DFT results

1. K3InNb2O8 in P-3m1: MACE-MPA-0 (machine-learned potential) cell volume per atom 17.7 Å³/atom
2. CdY2ScN in P4/mmm: PET-OMAD-S (machine-learned potential) cell volume per atom 20.1 Å³/atom
3. Pb2IrO3 in Immm: HSEsol cell volume per atom 15.3 Å³/atom
4. ZrIn3 in I4/mmm, +1.2% biaxial strain in the (001) plane: HSE cell volume per atom 22.7 Å³/atom
5. RuPdSi2 in Pmc21: HISS cell volume per atom 13.6 Å³/atom
6. Fr2PI3Br2 in Cm: BEEF-vdW cell volume per atom 50.9 Å³/atom
7. NaRhTe2 in R-3m: TM cell volume per atom 24.6 Å³/atom
8. YInGe2O7 in C2, +1% equibiaxial strain in (001): r2SCAN+rVV10+SOC cell volume per atom 13.4 Å³/atom